At the LDA level, Ba2MgO2Cl2 in C2/m shows a calculated min. direct gap of 3.678 eV.